{"formula": "bilayer of GaSe-type Ga2SSe (Se-Ga-Ga-S from the bottom) on ZrS2 midway between AbC AccA and AbC BaaB stacking", "case": "stacking sequence read from the bottom up, capital letters denote anions, lattice-matched by strain", "xc": "HSE06-D3(BJ) on r2SCAN+rVV10 geometries", "remark": "not checked against measurements; sensitive to the layer spacing, which this method didn't relax", "energy relative to AbC AccA stacking [meV per unit cell]": 28.17}
{"formula": "an antiparallel bilayer of GaSe-type AlSe on HfSe2 in AbC CbbC stacking", "case": "sites lettered from the bottom, anions in capitals, strained to a common lattice", "xc": "HSE06-D3(BJ) on r2SCAN+rVV10 geometries", "remark": "not checked against measurements; sensitive to the layer spacing, which this method didn't relax", "energy relative to AbC AccA stacking [meV per unit cell]": 110.23}
{"formula": "a bilayer of GaSe-type GaInS2 (S-Ga-In-S from the bottom) on PtSe2 in AbC CbbC stacking", "case": "sites lettered from the bottom, anions in capitals, strained to a common lattice", "xc": "DFT-LDA", "remark": "not checked against measurements", "energy relative to AbC AccA stacking [meV per unit cell]": 81.96, "interlayer spacing d (between the facing atomic planes) [Å]": 3.729, "electrostatic potential difference (vacuum above minus vacuum below) [mV]": -307.2}
{"formula": "a bilayer of GaSe-type Ga2SSe (Se-Ga-Ga-S from the bottom) on SnS2 midway between AbC AccA and AbC BaaB stacking", "case": "sites lettered from the bottom, anions in capitals, strained to a common lattice", "xc": "r2SCAN+rVV10", "remark": "not checked against measurements", "energy relative to AbC AccA stacking [meV per unit cell]": 16.92, "interlayer spacing d (between the facing atomic planes) [Å]": 3.319, "electrostatic potential difference (vacuum above minus vacuum below) [mV]": -180.1}
{"formula": "bilayer of GaSe-type Ga2SSe (S-Ga-Ga-Se from the bottom) on HfS2 with its upper layer shifted 5/12 of the cell's long diagonal from AbC CbbC stacking", "case": "bottom-to-top lettering, capital letters mark anions, one common strained lattice for all layers, AbC AccA registry at 1/3", "xc": "r2SCAN+rVV10", "remark": "not checked against measurements", "energy relative to AbC AccA stacking [meV per unit cell]": 8.91, "interlayer spacing d (between the facing atomic planes) [Å]": 3.167, "electrostatic potential difference (vacuum above minus vacuum below) [mV]": 232.6}
{"formula": "bilayer of GaSe-type GaInS2 (S-Ga-In-S from the bottom) on ZrS2 with its upper layer shifted 5/12 of the cell's long diagonal from AbC CbbC stacking", "case": "bottom-to-top lettering, capital letters mark anions, one common strained lattice for all layers, AbC AccA registry at 1/3", "xc": "r2SCAN+rVV10", "remark": "not checked against measurements", "energy relative to AbC AccA stacking [meV per unit cell]": 9.32, "interlayer spacing d (between the facing atomic planes) [Å]": 3.144, "electrostatic potential difference (vacuum above minus vacuum below) [mV]": -393.9}
{"formula": "antiparallel bilayer of GaSe-type AlS on HfS2 midway between AbC AccA and AbC BaaB stacking", "case": "stacking sequence read from the bottom up, capital letters denote anions, lattice-matched by strain", "xc": "DFT-LDA", "remark": "not checked against measurements", "energy relative to AbC AccA stacking [meV per unit cell]": 20.85, "interlayer spacing d (between the facing atomic planes) [Å]": 3.072, "electrostatic potential difference (vacuum above minus vacuum below) [mV]": 85.8}
{"formula": "antiparallel bilayer of GaSe-type AlSe on SnS2 in AbC CbbC stacking", "case": "stacking sequence read from the bottom up, capital letters denote anions, lattice-matched by strain", "xc": "r2SCAN+rVV10", "remark": "not checked against measurements", "energy relative to AbC AccA stacking [meV per unit cell]": 68.04, "interlayer spacing d (between the facing atomic planes) [Å]": 3.864, "electrostatic potential difference (vacuum above minus vacuum below) [mV]": 16.6}
{"formula": "bilayer of GaSe-type Ga2SSe (Se-Ga-Ga-S from the bottom) on PtSe2 midway between AbC AccA and AbC BaaB stacking", "case": "stacking sequence read from the bottom up, capital letters denote anions, lattice-matched by strain", "xc": "rev-vdW-DF2", "remark": "not checked against measurements; sensitive to the choice of valence shells", "energy relative to AbC AccA stacking [meV per unit cell]": 16.09, "interlayer spacing d (between the facing atomic planes) [Å]": 3.213}